Computed values

B2 RhIn, Bi at the In position (Bi_{In}), 1 out of 16
functional: WC
remark: doubtful: it includes the strain energy of another functional's geometry
substitution energy: 1.72 eV

MgMoN2 in P6_3/mmc, Ca at the Mg position (Ca_{Mg}), 1 out of 8
functional: HSE06
remark: doubtful: it includes the strain energy of another functional's geometry
substitution energy: 0.62 eV

Ca2RhPt3Si4 in C222, Hf at the Ca position (Hf_{Ca}), 1 out of 6
functional: mBEEF
remark: doubtful: it includes the strain energy of another functional's geometry
substitution energy: 0.64 eV

tetragonal spinel GeCu2O4, Ga at the Ge position (Ga_{Ge}), 1 out of 4
functional: HSE06
remark: doubtful: the run may have ended in a false, metastable or unconverged electronic or spin state
substitution energy: 1.83 eV